Simulation summary

## Si(100)-(2×1), with one Cl on each dimer atom, etch step (*Si)SiCl3 → *SiCl + SiCl2(g) (SiCl2 leaving; once the site has reacted with 2 HCl), 1.18 nm² cell
rev-vdW-DF2//r2SCAN+rVV10 results
remark: r2SCAN+rVV10 missed its lab check on barriers; includes the strain of a crowded layer
activation energy: 1.44 eV
reverse activation barrier relative to the adsorbed products: 0.74 eV